ordered Sn0.25Ge0.25Si0.5O2 [Pmmm], (001) plane strained biaxially by +3%
functional: DFT (PBEsol)
hole mass (harmonic mean over directions): 1.454 m_e
energy relative to the unstrained cell: 33.00 meV/atom
mean in-plane stress, positive in tension: 18.05 GPa